Calculated properties

CuGa3Ni2Sc3 (#189), non-spin-polarized / r2SCAN meta-GGA / bulk modulus 116 GPa
RbY3Te5 (P21/m), no spin / r2SCAN+rVV10 / formation energy -1.64 eV atom⁻¹
InNaSn (#148) / r2SCAN meta-GGA / magnetization M 0.00 μB per atom
NiSbYb (#216) / r2SCAN meta-GGA / ρ_calc 9.32 g/cm3 / E_coh 3.84 eV atom⁻¹
Cl3H3NP (#11) / r2SCAN+D4 / calculated bandgap 3.61 eV
AuSiY (#186) / DFT (PBE) / formation energy -0.85 eV atom⁻¹
H6MgTi2 (#71) / r2SCAN meta-GGA / average volume per atom 7.6 Å³/atom
AlRbSb2 (#113) / r2SCAN+rVV10 / magnetization M 0.00 μB per atom
Co2Pt (Cmcm) / DFT (PBE) / formation energy -0.07 eV atom⁻¹
F6MoNi (#148) / DFT (PBE) / magnetization M 0.00 μB per atom
CaF6Th (#187) / PBE0 / calculated minimum direct band gap 8.64 eV / ρ_calc 6.14 g/cm3 / energy above the lowest-energy combination of other phases 111 meV per atom
MoOs6Si3 (#99) / r2SCAN meta-GGA / formation energy -0.17 eV atom⁻¹